Simulation summary

Q: What does r2SCAN give for NaLiAl2Si4O12 (space group C2) (remark: doubtful: it includes the strain energy of another functional's geometry)?
A: The energy relative to the composition-weighted average of NaAlSi₂O₆ and LiAlSi₂O₆ in their C2/c forms is 5.519 meV/atom.